First-principles data

Crystal	Symmetry	System	Theory	Remark	Result
L10 titanium aluminide	-	Pb_Al center, 1 in 16	r2SCAN+rVV10	-	substitution energy 0.9 eV
Hg2Zn2SeTe3	P-4m2, no. 115	-	hybrid DFT (HSE06)	-	calculated widest gap near the Fermi level 0.651 eV; calculated gap between filled and empty levels 0.651 eV
Li2CaI4	C2/m	-	DFT (r2SCAN)	-	hole mass (harmonic mean over directions) 0.861 m_e
TiPdSi	Pnma, no. 62	-	HISS	-	calculated band gap 0.0 eV
Hf2Ti2N3	C2/m, no. 12	-	r2SCAN+rVV10+SOC	-	density of states within about 0.2 eV of the Fermi level 0.416 states/eV per atom
YZnRhGe2	I-4m2	(100) surface, 6.0 Å film	r2SCAN+rVV10	-	work function 4.3 eV
HfVS2Se2	Cm, no. 8	-	HSE06+D3(BJ)	-	calculated band gap 0.0 eV
beryllium diphosphide	P41212, no. 92	(001)-oriented surface, 12.7 Å film	DFT (LDA)	doubtful: it includes the strain energy of another functional's geometry	surface energy 1.0 J/m²